Crystal; Symmetry; Functional; Calculated max. energy gap near EF [eV]; Calculated energy separation between the highest filled and lowest empty states [eV]
YPSe; Cm, #8; DFT-HSE06; 0.409; 0.409